DFT results

formula	symmetry	functional	remark	energy of mixing ΔE_mix (reference states: Cu3PtZn and Ru3PtZn, both in space group C2/c) [meV atom⁻¹]
Cu2RuPtZn	C2	r2SCAN+SOC	doubtful: it includes the strain energy of another functional's geometry	129.0